Relaxed structures from a DFT study of these cases:
- an O vacancy with added 2 H near the interface of amorphous ZrO2 on amorphous Al2O3
- an O vacancy near the interface of amorphous ZrO2 on amorphous Al2O3

They can include metastable forms and reference structures, such as a clean host or a free molecule. Learned potentials proposed many of the starting structures, and made any amorphous part.

A periodic cell (Al52H2O157Zr40, charge +2), relaxed in r2SCAN:
251
Lattice="11 0 0 0 11 0 0 0 23.5601" pbc="T T T"
O 0.668 4.519 0.139
Al 3.268 7.142 0.092
Zr 10.986 6.569 0.157
Zr 4.588 2.25 0.412
Zr 1.076 9.479 0.365
O 9.572 3.104 0.523
O 7.013 7.243 0.525
O 2.288 0.154 0.574
O 3.704 5.419 0.566
Zr 8.094 1.793 0.802
O 10.042 8.295 1.037
Zr 7.993 8.907 1.051
Zr 4.449 9.99 1.067
O 1.578 7.577 1.332
O 4.331 7.777 1.449
O 8.556 10.931 1.418
O 7.424 4.989 1.574
O 0.823 1.939 1.658
O 6.277 9.811 1.777
Zr 5.355 5.789 1.86
O 4.307 1.066 1.992
O 4.987 3.662 2.003
Zr 10.998 3.795 2.136
O 10.197 5.861 2.112
O 0.717 9.866 2.371
O 6.954 1.609 2.598
Zr 2.075 0.601 2.754
O 3.311 9.858 2.778
Zr 10.669 8.081 3.013
O 1.627 4.287 3.07
O 8.496 8.941 3.111
Zr 3.002 7.917 3.316
Zr 8.326 5.363 3.351
O 3.961 6.135 3.396
O 6.662 6.703 3.386
Zr 7.459 10.782 3.435
Zr 5.201 2.37 3.57
O 9.515 3.617 3.571
O 1.266 7.084 3.954
O 3.341 1.554 4.144
O 9.101 0.756 4.177
O 6.982 3.929 4.189
O 9.427 6.983 4.382
O 0.998 0.796 4.464
O 6.062 9.582 4.46
Zr 2.693 4.942 4.575
O 4.445 3.89 4.691
Zr 7.49 7.953 4.861
O 10.932 8.996 4.924
Zr 8.402 2.521 5.011
O 6.529 1.465 5.2
O 3.487 8.288 5.315
Zr 10.447 10.853 5.493
O 8.497 9.71 5.642
O 1.856 3.404 5.708
O 7.583 6.002 5.699
Zr 5.917 4.734 5.921
Zr 2.384 1.419 5.968
Zr 10.956 7.178 6.005
O 1.645 5.913 6.133
Zr 4.859 9.516 6.154
O 10.062 1.984 6.27
O 10.242 5.202 6.304
O 4.196 0.472 6.42
O 4.229 5.847 6.457
O 7.717 3.51 6.7
O 6.56 8.345 6.673
O 1.372 10.846 6.739
O 4.952 3.293 7.173
Zr 0.773 4.182 7.238
Zr 5.916 1.505 7.436
Zr 2.976 7.008 7.445
O 1.153 8.141 7.382
Zr 8.537 5.308 7.533
O 9.431 7.397 7.649
Zr 7.934 9.685 7.585
O 10.031 10.461 7.552
O 7.908 0.822 7.724
O 5.937 10.406 7.932
O 1.501 2.307 7.96
O 6.475 5.424 7.965
O 3.829 8.792 7.967
Zr 9.701 1.608 8.258
O 10.041 3.777 8.437
Zr 0.869 9.909 8.431
O 1.467 5.678 8.573
Zr 5.15 4.333 8.945
O 4.324 1.206 9.085
O 6.378 2.648 9.2
O 3.94 6.284 9.444
O 3.234 3.754 9.548
O 8.614 9.32 9.533
Zr 4.427 10.131 9.477
O 0.035 0.634 9.579
O 8.7 5.687 9.568
O 2.377 10.695 9.556
Zr 2.29 1.815 9.797
Zr 9.646 7.468 9.912
O 9.059 2.165 10.134
O 0.521 8.508 10.14
O 5.901 8.559 10.145
Zr 2.13 5.275 10.385
O 0.971 3.626 10.625
Zr 9.612 4.074 10.61
O 5.846 10.942 10.847
Zr 5.602 1.923 10.944
O 5.482 4.194 11.027
O 10.779 5.998 11.112
Zr 4.687 7.298 11.062
O 3.517 8.993 11.121
Zr 7.423 9.655 11.19
Zr 10.226 0.914 11.486
O 3.688 1.8 11.491
O 8.603 7.848 11.602
O 1.314 1.415 11.785
H 3.665 4.105 11.825
O 8.264 0.379 11.92
O 2.894 6.521 11.942
Zr 1.539 8.925 11.906
O 8.219 4.423 12.037
O 6.266 6.566 12.177
O 10.24 2.832 12.276
Al 6.534 4.794 12.252
O 10.95 10.102 12.333
Al 0.951 3.181 12.396
H 3.155 4.246 12.355
O 6.441 2.164 12.828
Al 2.759 1.242 12.929
Al 10.777 6.217 12.897
Al 7.642 7.34 13.107
O 7.059 9.091 13.129
O 0.866 4.827 13.205
O 0.954 7.515 13.25
O 2.103 10.482 13.44
Al 8.088 1.395 13.47
O 2.179 2.827 13.657
O 9.118 6.222 13.655
O 4.248 0.633 13.784
O 9.83 0.817 13.813
Al 2.653 6.649 13.806
O 6.602 4.636 14.014
O 3.491 8.245 14.056
Al 0.279 10.727 14.125
Al 8.374 4.569 14.204
Al 5.603 1.589 14.311
O 8.613 2.845 14.434
O 4.345 5.894 14.438
Al 3.606 10.049 14.47
O 7 0.51 14.639
Al 6.853 9.743 14.777
Al 1.521 4.094 14.899
O 6.786 7.286 14.851
Al 10.185 2.151 15.104
Al 4.904 7.565 15.085
O 0.797 1.19 15.17
Al 5.34 4.659 15.242
O 1.972 5.839 15.287
O 5.191 9.466 15.314
O 10.751 9.654 15.404
O 5.163 2.852 15.488
O 10.791 3.877 15.456
O 8.17 9.203 15.817
O 8.384 5.215 15.968
O 3.058 10.822 15.972
Al 8.146 7.349 16.094
O 2.354 3.204 16.223
Al 2.149 1.351 16.274
O 9.921 7.102 16.372
O 9.537 1.235 16.475
Al 10.188 5.213 16.622
Al 9.257 10.432 16.561
O 4.308 7.327 16.744
Al 0.006 8.47 16.694
O 5.769 4.897 17.012
Al 2.214 6.271 17.024
Al 5.433 2.464 17.283
O 1.587 7.946 17.346
Al 4.257 10.387 17.268
O 5.25 0.787 17.439
O 7.18 2.873 17.489
Al 7.568 4.671 17.485
O 0.658 5.533 17.546
Al 8.417 1.663 17.737
O 7.29 7.167 17.653
O 10.293 9.711 17.82
O 7.951 10.977 17.805
O 2.436 1.547 17.977
Al 2.489 3.399 18.01
Al 5.545 7.634 17.95
O 9.52 4.385 18.106
O 3.131 5.21 18.115
O 5.465 9.364 18.162
O 2.894 10.095 18.432
O 4.349 3.186 18.578
Al 4.85 4.997 18.636
Al 2.06 8.67 18.903
Al 6.825 10.233 18.894
O 1.094 3.564 19.141
Al 0.072 5.064 19.225
O 7.524 5.114 19.225
O 9.037 2.061 19.306
O 5.26 6.613 19.336
Al 7.929 6.953 19.445
Al 10.62 10.395 19.427
Al 2.594 0.523 19.502
O 9.665 6.844 19.65
O 7.583 8.833 19.684
O 0.771 0.656 19.766
Al 8.735 3.84 19.762
O 0.602 8.996 19.849
O 1.049 6.245 20.193
O 2.982 7.928 20.178
O 6.619 0.423 20.269
Al 0.904 2.338 20.402
O 2.664 2.028 20.499
O 5.268 4.453 20.453
Al 3.902 3.232 20.602
Al 10.926 7.557 20.603
O 9.363 10.786 20.566
Al 8.181 1.281 20.709
O 10.181 4.226 20.733
O 3.667 10.646 20.79
O 7.759 3.048 21.049
Al 2.621 6.323 21.019
Al 5.645 6.095 21.178
O 7.208 6.95 21.184
O 2.911 4.546 21.363
Al 7.181 8.694 21.398
Al 3.898 8.883 21.398
Al 5.209 0.285 21.453
O 4.992 2.235 21.613
O 5.598 9.368 21.695
Al 6.309 3.474 21.849
O 4.264 6.968 21.947
O 0.373 2.422 22.111
O 0.006 8.078 22.303
Al 9.462 10.627 22.317
O 8.396 1.012 22.485
Al 10.275 3.861 22.548
O 6.296 5.079 22.607
O 8.334 9.289 22.593
O 1.905 6.378 22.692
O 9.356 5.514 22.936
Al 2.437 4.559 23.131
O 3.062 8.927 23.069
O 0.005 10.965 23.062
O 5.065 0.348 23.238
O 2.705 2.785 23.447
Al 1.218 1.535 23.48
O 6.533 2.712 23.509
Al 7.684 5.721 23.491

A periodic cell (Al52H2O157Zr40, charge +2), relaxed in r2SCAN:
251
Lattice="11 0 0 0 11 0 0 0 23.5601" pbc="T T T"
O 0.677 4.523 0.139
Al 3.249 7.15 0.082
Zr 10.985 6.566 0.164
Zr 4.601 2.278 0.417
Zr 1.074 9.476 0.352
O 9.574 3.115 0.537
O 3.707 5.424 0.536
O 2.289 0.15 0.567
O 7.013 7.218 0.558
Zr 8.099 1.789 0.806
O 10.032 8.301 1.019
Zr 7.968 8.917 1.023
Zr 4.439 10.005 1.055
O 1.619 7.567 1.29
O 4.325 7.787 1.428
O 8.563 10.923 1.396
O 0.825 1.942 1.646
O 7.417 4.963 1.589
Zr 5.356 5.804 1.848
O 6.266 9.823 1.765
O 4.293 1.073 1.98
O 4.983 3.667 2.004
Zr 10.981 3.795 2.139
O 10.182 5.86 2.097
O 0.715 9.853 2.357
O 6.935 1.588 2.564
Zr 2.062 0.6 2.747
O 3.308 9.855 2.776
O 1.637 4.307 3.006
Zr 10.609 8.111 3.006
O 8.457 8.928 3.09
Zr 2.961 7.915 3.269
Zr 8.296 5.34 3.378
O 3.936 6.144 3.372
O 6.622 6.69 3.373
Zr 7.433 10.772 3.456
Zr 5.196 2.341 3.562
O 9.502 3.614 3.579
O 1.218 7.14 3.894
O 9.101 0.762 4.128
O 3.326 1.532 4.132
O 6.951 3.892 4.19
O 0.97 0.792 4.441
O 9.389 6.976 4.365
O 5.999 9.547 4.439
Zr 2.699 4.909 4.534
O 4.418 3.837 4.694
Zr 7.443 7.933 4.84
O 10.858 9 4.918
Zr 8.373 2.495 4.999
O 6.527 1.401 5.136
O 3.419 8.271 5.356
Zr 10.416 10.867 5.476
O 1.796 3.382 5.634
O 7.565 5.956 5.641
O 8.421 9.751 5.586
Zr 5.872 4.703 5.934
Zr 2.361 1.414 5.956
O 1.593 5.911 6.014
Zr 10.896 7.155 5.965
Zr 4.838 9.525 6.152
O 10.032 1.953 6.271
O 10.224 5.163 6.269
O 4.172 0.47 6.404
O 4.194 5.84 6.354
O 6.531 8.32 6.645
O 7.716 3.462 6.701
O 1.333 10.85 6.713
O 4.947 3.309 7.222
Zr 0.783 4.166 7.191
Zr 2.94 7.077 7.241
O 1.097 8.14 7.327
Zr 5.84 1.495 7.498
Zr 8.515 5.257 7.486
Zr 7.878 9.703 7.543
O 9.972 10.462 7.545
O 9.403 7.334 7.594
O 7.844 0.819 7.729
O 1.593 2.32 7.92
O 6.457 5.418 7.896
O 5.895 10.358 7.916
O 3.809 8.758 7.987
Zr 9.63 1.615 8.26
O 10.066 3.757 8.421
O 1.642 5.626 8.439
Zr 0.812 9.912 8.402
O 4.28 1.118 9.071
Zr 5.219 4.372 9.054
O 6.36 2.593 9.216
O 8.607 5.612 9.521
O 8.491 9.241 9.465
Zr 4.413 10.058 9.536
O 0.021 0.686 9.551
O 3.35 3.653 9.59
O 2.31 10.608 9.617
O 4.137 6.157 9.71
Zr 2.318 1.798 9.779
Zr 9.568 7.428 9.825
O 0.333 8.585 10.024
O 9.039 2.182 10.162
Zr 2.259 5.284 10.283
O 5.797 8.489 10.353
O 0.999 3.674 10.571
Zr 9.611 4.098 10.59
O 5.942 10.95 10.743
Zr 5.607 1.91 10.984
O 10.643 6.013 11.036
O 5.589 4.055 11.103
Zr 7.411 9.605 11.17
O 3.576 9.217 11.296
O 2.326 7.028 11.355
Zr 4.52 7.341 11.407
Zr 10.248 0.956 11.491
O 3.696 1.737 11.489
O 8.594 7.77 11.558
Zr 1.541 8.978 11.692
O 1.323 1.459 11.798
O 8.323 0.319 11.938
O 8.271 4.438 12.115
O 10.289 2.897 12.297
Al 0.986 3.303 12.329
Al 6.553 4.738 12.329
H 3.308 5.22 12.339
O 6.233 6.482 12.293
O 10.988 10.151 12.308
Al 10.647 6.358 12.784
Al 2.741 1.328 12.928
O 6.502 2.064 12.875
O 0.884 5.032 13.112
Al 7.654 7.282 13.07
O 7.164 9.03 13.106
O 0.834 7.617 13.204
Al 2.277 6.416 13.297
Al 8.125 1.275 13.503
O 3.72 7.529 13.512
O 2.173 10.4 13.489
O 2.198 2.962 13.587
O 9.102 6.242 13.694
O 9.884 0.781 13.833
O 4.211 0.811 13.856
O 6.715 4.487 14.076
Al 8.485 4.484 14.144
Al 0.328 10.66 14.087
Al 5.695 1.541 14.363
O 8.65 2.752 14.468
Al 3.669 10.232 14.466
O 7 0.364 14.668
Al 6.834 9.573 14.74
O 4.589 5.487 14.767
O 6.789 7.262 14.849
Al 1.582 4.072 14.896
Al 4.895 7.349 14.898
O 5.076 9.259 14.898
H 3.633 5.461 15.023
O 0.919 1.165 15.102
Al 10.256 2.107 15.073
O 2.18 5.78 15.149
O 10.842 3.873 15.372
O 10.761 9.652 15.411
Al 5.688 4.373 15.462
O 5.368 2.631 15.727
O 8.159 9.159 15.844
O 8.441 5.149 15.974
O 3.236 10.878 16.043
Al 8.175 7.301 16.067
O 2.416 3.17 16.203
Al 2.202 1.352 16.281
O 9.954 7.078 16.358
O 9.689 1.222 16.507
Al 10.252 5.217 16.57
O 4.232 7.25 16.604
Al 9.268 10.412 16.553
Al 0.02 8.457 16.691
Al 2.378 6.314 16.933
O 5.914 4.825 17.16
O 1.615 7.941 17.326
O 0.781 5.514 17.415
Al 5.594 2.349 17.533
Al 4.17 10.46 17.494
O 7.319 2.855 17.642
Al 7.704 4.696 17.581
O 7.296 7.098 17.61
O 7.998 0.031 17.784
Al 8.602 1.675 17.789
Al 5.52 7.559 17.82
O 10.303 9.686 17.823
O 5.375 0.677 17.896
O 5.431 9.292 17.942
O 2.548 1.525 17.983
Al 2.578 3.393 17.988
O 9.626 4.433 18.118
O 3.215 5.177 18.051
O 2.787 10.101 18.502
O 4.398 3.154 18.644
Al 4.902 4.97 18.684
Al 6.694 10.362 18.759
Al 2.014 8.627 18.925
O 1.16 3.552 19.073
Al 0.189 5.054 19.125
O 7.632 5.145 19.305
O 5.27 6.622 19.278
O 9.189 2.076 19.372
Al 7.898 7.032 19.425
Al 10.615 10.394 19.427
Al 2.545 0.546 19.574
O 9.625 6.982 19.64
O 7.448 8.915 19.57
O 0.735 0.702 19.738
Al 8.821 3.865 19.821
O 0.605 9.019 19.889
O 1.067 6.296 20.101
O 3.006 7.939 20.167
O 6.65 0.438 20.296
Al 0.846 2.394 20.397
O 2.618 2.054 20.539
O 5.276 4.483 20.47
Al 3.89 3.236 20.628
Al 10.907 7.571 20.607
O 9.36 10.757 20.571
Al 8.218 1.276 20.716
O 10.312 4.218 20.727
O 3.681 10.676 20.781
O 7.794 3.052 21.041
Al 2.626 6.34 21.004
O 7.185 7.048 21.145
Al 5.671 6.134 21.185
O 2.896 4.563 21.336
Al 7.164 8.798 21.307
Al 3.9 8.9 21.399
Al 5.226 0.312 21.462
O 5.006 2.257 21.605
O 5.581 9.407 21.711
Al 6.339 3.489 21.84
O 4.267 6.978 21.935
O 0.363 2.41 22.128
O 0.004 8.069 22.308
Al 9.464 10.62 22.325
O 8.429 1.028 22.487
Al 10.301 3.859 22.57
O 6.352 5.104 22.579
O 8.306 9.302 22.566
O 1.892 6.377 22.658
O 9.363 5.503 22.915
O 3.053 8.938 23.047
O 0.017 10.954 23.044
Al 2.436 4.565 23.119
O 5.068 0.377 23.241
O 2.717 2.793 23.426
Al 1.234 1.536 23.476
O 6.55 2.728 23.495
Al 7.709 5.705 23.527

A periodic cell (Al52H2O157Zr40, charge +2), relaxed in r2SCAN:
251
Lattice="11 0 0 0 11 0 0 0 23.5601" pbc="T T T"
O 0.677 4.518 0.137
Al 3.26 7.143 0.065
Zr 10.988 6.561 0.164
Zr 1.076 9.47 0.343
Zr 4.601 2.278 0.414
O 9.573 3.114 0.531
O 3.712 5.417 0.532
O 2.289 0.145 0.564
O 7.016 7.218 0.559
Zr 8.099 1.787 0.802
O 10.037 8.298 1.019
Zr 7.97 8.916 1.022
Zr 4.441 10.004 1.046
O 1.636 7.563 1.289
O 4.329 7.782 1.417
O 8.563 10.924 1.404
O 0.823 1.936 1.645
O 7.418 4.962 1.587
Zr 5.354 5.798 1.844
O 6.267 9.821 1.759
O 4.29 1.072 1.977
O 4.983 3.665 2.006
Zr 10.976 3.789 2.135
O 10.184 5.859 2.098
O 0.723 9.84 2.356
O 6.932 1.589 2.561
Zr 2.06 0.591 2.744
O 3.315 9.85 2.77
O 1.635 4.303 2.998
Zr 10.602 8.107 3.007
O 8.453 8.925 3.091
Zr 2.943 7.906 3.222
Zr 8.288 5.336 3.378
O 3.928 6.145 3.367
O 6.615 6.686 3.372
Zr 7.434 10.775 3.448
Zr 5.191 2.336 3.561
O 9.495 3.61 3.576
O 1.213 7.138 3.883
O 9.096 0.764 4.133
O 3.323 1.519 4.133
O 6.944 3.894 4.195
O 0.963 0.789 4.436
O 9.376 6.971 4.366
O 5.995 9.552 4.433
Zr 2.69 4.908 4.528
O 4.406 3.83 4.693
Zr 7.43 7.934 4.838
O 10.845 8.996 4.917
Zr 8.366 2.496 5.003
O 6.523 1.399 5.134
O 3.409 8.285 5.353
Zr 10.412 10.864 5.477
O 1.782 3.381 5.628
O 8.417 9.748 5.59
O 7.547 5.961 5.65
Zr 5.854 4.703 5.936
Zr 2.351 1.415 5.954
O 1.561 5.908 6.001
Zr 10.86 7.152 5.972
Zr 4.842 9.549 6.144
O 10.025 1.959 6.274
O 10.196 5.155 6.268
O 4.168 5.836 6.333
O 4.164 0.484 6.416
O 6.52 8.33 6.643
O 7.694 3.46 6.708
O 1.32 10.852 6.708
O 4.937 3.318 7.234
Zr 0.764 4.164 7.179
Zr 2.925 7.135 7.152
O 1.075 8.153 7.313
Zr 5.841 1.512 7.514
Zr 8.493 5.254 7.492
Zr 7.873 9.706 7.546
O 9.966 10.464 7.547
O 9.39 7.332 7.598
O 7.841 0.822 7.741
O 1.579 2.326 7.919
O 6.435 5.429 7.901
O 5.89 10.366 7.914
O 3.814 8.759 7.976
Zr 9.631 1.611 8.265
O 10.057 3.756 8.425
O 1.608 5.651 8.431
Zr 0.808 9.92 8.407
O 4.306 1.139 9.086
Zr 5.212 4.38 9.072
O 6.37 2.617 9.229
O 8.598 5.613 9.526
O 8.484 9.236 9.47
Zr 4.409 10.06 9.53
O 0.016 0.675 9.557
O 3.331 3.675 9.578
O 2.328 10.648 9.558
Zr 2.315 1.807 9.78
O 4.141 6.142 9.788
Zr 9.557 7.425 9.836
O 0.353 8.566 10.03
O 9.039 2.176 10.165
Zr 2.225 5.301 10.239
O 5.778 8.491 10.372
O 1.005 3.671 10.575
Zr 9.611 4.091 10.591
O 5.931 10.942 10.751
Zr 5.607 1.905 10.987
O 10.642 6.011 11.036
O 5.563 4.049 11.125
Zr 7.405 9.603 11.181
O 3.518 9.194 11.255
Zr 4.51 7.35 11.444
Zr 10.246 0.955 11.499
O 3.692 1.75 11.488
O 2.347 6.948 11.461
O 8.579 7.768 11.566
Zr 1.51 8.938 11.731
O 1.323 1.456 11.801
O 8.32 0.313 11.944
O 8.27 4.429 12.104
O 10.292 2.9 12.294
Al 0.991 3.301 12.337
Al 6.565 4.734 12.318
O 6.224 6.476 12.314
O 10.98 10.147 12.307
H 3.461 5.293 12.675
Al 10.648 6.328 12.791
Al 2.743 1.323 12.932
O 6.5 2.051 12.877
O 0.906 5.026 13.096
Al 7.644 7.283 13.091
O 7.141 9.03 13.117
O 0.793 7.623 13.227
Al 2.263 6.462 13.415
Al 8.125 1.276 13.511
O 2.164 10.39 13.487
O 2.217 2.967 13.587
O 3.693 7.641 13.586
O 9.094 6.227 13.689
O 4.218 0.776 13.839
O 9.889 0.787 13.829
H 4.198 5.309 13.885
O 6.695 4.464 14.068
Al 0.33 10.665 14.091
Al 8.471 4.484 14.166
Al 5.689 1.526 14.364
O 8.653 2.753 14.469
Al 3.662 10.198 14.464
O 7.008 0.367 14.679
O 4.553 5.525 14.792
Al 6.84 9.576 14.76
Al 1.609 4.114 14.897
O 6.788 7.268 14.867
Al 4.87 7.374 14.957
O 5.092 9.283 14.974
O 0.924 1.169 15.094
Al 10.267 2.117 15.073
O 2.068 5.847 15.167
O 10.854 3.877 15.365
O 10.766 9.655 15.413
Al 5.659 4.383 15.459
O 5.35 2.634 15.715
O 8.171 9.16 15.85
O 8.44 5.148 15.972
O 3.226 10.878 16.033
Al 8.178 7.304 16.079
O 2.415 3.18 16.202
Al 2.206 1.361 16.274
O 9.956 7.075 16.359
O 9.693 1.225 16.503
Al 10.268 5.215 16.571
O 4.245 7.25 16.649
Al 9.282 10.413 16.557
Al 0.031 8.449 16.687
Al 2.388 6.301 16.909
O 5.909 4.839 17.147
O 1.622 7.936 17.323
O 0.78 5.51 17.441
Al 5.587 2.343 17.52
Al 4.179 10.446 17.472
O 7.311 2.855 17.629
Al 7.703 4.694 17.576
O 7.304 7.1 17.623
O 8.007 0.029 17.786
Al 8.6 1.678 17.781
O 10.312 9.679 17.823
O 5.378 0.672 17.874
Al 5.534 7.562 17.851
O 2.546 1.53 17.977
Al 2.572 3.4 17.985
O 5.437 9.292 17.97
O 9.619 4.426 18.113
O 3.214 5.176 18.061
O 2.799 10.097 18.492
O 4.403 3.151 18.64
Al 4.901 4.968 18.681
Al 6.703 10.36 18.762
Al 2.024 8.622 18.915
O 1.16 3.546 19.084
Al 0.19 5.051 19.134
O 7.629 5.141 19.303
O 5.279 6.614 19.296
O 9.183 2.076 19.367
Al 7.909 7.027 19.433
Al 10.624 10.387 19.425
Al 2.555 0.541 19.561
O 9.633 6.977 19.65
O 7.458 8.912 19.578
O 0.744 0.694 19.736
Al 8.821 3.864 19.817
O 0.617 9.015 19.889
O 1.069 6.288 20.114
O 3.013 7.932 20.162
O 6.652 0.438 20.293
Al 0.859 2.38 20.396
O 2.629 2.044 20.537
O 5.282 4.474 20.47
Al 3.896 3.23 20.622
Al 10.918 7.57 20.61
O 9.368 10.759 20.568
Al 8.221 1.275 20.713
O 10.303 4.226 20.728
O 3.688 10.671 20.775
O 7.8 3.051 21.046
Al 2.632 6.333 20.999
Al 5.676 6.129 21.181
O 7.192 7.043 21.153
O 2.903 4.556 21.335
Al 7.168 8.793 21.311
Al 3.905 8.899 21.391
Al 5.229 0.31 21.459
O 5.009 2.253 21.606
O 5.586 9.403 21.717
Al 6.34 3.487 21.837
O 4.271 6.973 21.935
O 0.366 2.408 22.123
O 0.017 8.073 22.313
Al 9.468 10.619 22.32
O 8.427 1.022 22.486
Al 10.301 3.857 22.563
O 6.352 5.101 22.58
O 8.314 9.299 22.566
O 1.897 6.37 22.657
O 9.367 5.506 22.918
O 3.055 8.935 23.039
O 0.017 10.954 23.048
Al 2.437 4.56 23.114
O 5.07 0.378 23.239
O 2.715 2.788 23.427
Al 1.233 1.533 23.474
O 6.55 2.727 23.495
Al 7.71 5.706 23.523
